Computed values

reaction [Cu(H<sub>2</sub>O)<sub>6</sub>]²⁺ + NH<sub>2</sub>OH ⇌ [Cu(NH<sub>2</sub>OH)(H<sub>2</sub>O)<sub>5</sub>]²⁺ + H<sub>2</sub>O in aqueous solution, ligand, in any protonation state: hydroxylamine
functional: ωB97M-V/C-PCM//B3LYP-D4 with no outer waters
remark: the same calculation in ωB97M-V/SMD missed its lab check
log K for binding at 25 °C: 4.7

aqueous equilibrium [Al(H2O)6]³⁺ + C2H4O7P2⁴⁻ ⇌ [Al(C2H5O7P2)(OH)(H2O)3]⁻ + 2 H2O, ligand, in any protonation state: 1-hydroxyethane-1,1-diphosphonate
functional: PBE0-D3(BJ)/SMD//B3LYP-D4 with no outer waters
remark: the same calculation in ωB97M-V/SMD missed its lab check; the method's mean absolute error on like measurements is 8.8 log units
log K for binding at 25 °C: 51.5

aqueous equilibrium [Cu(CN)2(H2O)2]⁻ + CN⁻ ⇌ [Cu(CN)3]²⁻ + 2 H2O, ligand, in any protonation state: cyanide
functional: ωB97M-V/SMD//B3LYP-D4 with 12 explicit outer waters plus a DLPNO-CCSD(T) correction found without them
remark: the same calculation in ωB97M-V/SMD missed its lab check; the method's mean absolute error on like measurements is 2.3 log units
log K for binding at 25 °C: 7.7

the aqueous equilibrium [TiF4(H2O)2]⁻ + F⁻ ⇌ [TiF5(H2O)]²⁻ + H2O
functional: LC-ωPBE-D3(BJ)/SMD//B3LYP-D4 with no outer waters
remark: the same calculation in ωB97M-V/SMD missed its lab check; the method's mean absolute error on like measurements is 8.8 log units
log K for binding at 25 °C: 8.5